With PBEsol, we obtain for CaAl4 (I4/mmm, No. 139) a density of states within about 0.2 eV of the Fermi energy of 0.321 states/eV per atom.
Calculations on Cl substituting for S (site 2 of 3) in Si2S3Se (Cm) (1 in 24) with PET-OMat-S+D3(BJ) (machine-learned potential) yield a substitutional energy of 0.48 eV.
Calculations on an Ir-on-Pt substitution (IrPt) in Ru2PtGa4 (I4/mmm, No. 139) (1-in-4 replacement) with LDA (remark: doubtful: it includes the strain energy of another functional's geometry) yield a substitutional energy of 0.11 eV.
Calculations on In5Ga3NAs7 (R3) with PET-OMat-S (machine-learned potential) yield an elastic tensor component C44 of 23.62 GPa, a max. Γ phonon freq. (computed cell) of 388.9 cm⁻¹, a ΔH_mix relative to Ga8NAs7 (R3) and In8NAs7 (R3) of 40.34 meV per atom, a Voigt-Reuss-Hill Poisson ratio ν_VRH of 0.299, an empirically estimated Vickers hardness of 3.563 GPa and a polycrystalline longitudinal sound velocity of 3.744 km s⁻¹.
Calculations on CoAuSn4 (P4/mmm, No. 123) with MACE-MPA-0 (machine-learned potential) yield a mean atomic volume of 23.0 Å^3/atom.
Calculations on Sc2PdPt8Bi (I4/mmm, No. 139) (two solute atoms far from each other) with r2SCAN+SOC yield a density of states within about 0.4 eV of the Fermi energy of 0.488 states/eV per atom.
With PBEsol, we obtain for Th2NBiO (I-4m2, No. 119) a hole effective mass (harmonic mean over directions) of 0.245 m_e, a polycrystalline shear modulus in the Voigt-Reuss-Hill approximation of 47.86 GPa, a polycrystalline Young's modulus (Hill) of 124.0 GPa, an elastic tensor component C11 of 212.5 GPa and an elastic tensor component C12 of 52.85 GPa.
With PET-MAD-S 1.6 (machine-learned potential), we obtain for Sr2ZnPAs (P21/m, No. 11) a polycrystalline shear modulus in the Voigt-Reuss-Hill approximation of 12.35 GPa, a polycrystalline Young's modulus (Hill) of 33.52 GPa, a Voigt-Reuss-Hill Poisson ratio ν_VRH of 0.357, a polycrystalline longitudinal sound velocity of 3.666 km s⁻¹, a speed of sound (shear waves, polycrystal) of 1.728 km s⁻¹ and a Debye temperature from elastic constants of 191.1 K.
Calculations on a N-on-O substitution (NO) (site 2 of 4) in FeNbO4 (C2/m, No. 12) (1-in-24 replacement) with HSE06 (remark: not the ground state) yield a theoretical widest DOS gap near the Fermi level E_F of 2.321 eV, a theoretical E_LUMO − E_HOMO of 2.321 eV, a net magnetic moment of the simulation cell (spin only) of 29 Bohr magnetons and a maximum spin magnetic moment on a single atom of 4.138 Bohr magnetons. In experiments on undoped FeNbO4 (phase not stated), the band gap is 2.05 eV (indirect, photoelectrolysis quantum efficiency).
With r2SCAN, we obtain for the (11-20) face of CsAcS2 (R3m, No. 160) (8.8 Å thick film) an ionization energy of 4.21 eV.
With PBEsol, we obtain for a neutral H interstitial defect (H_i) in Ir2RhGa4 (I4/mmm, No. 139) (28-atom cell, μ_i = μ_i(pure element)) a formation enthalpy of 0.36 eV.
With optPBE-vdW, we obtain for HfZr3NbN5 (I4mm, No. 107) (remark: doubtful: it includes the strain energy of another functional's geometry) a heat of formation of -1.73 eV/atom.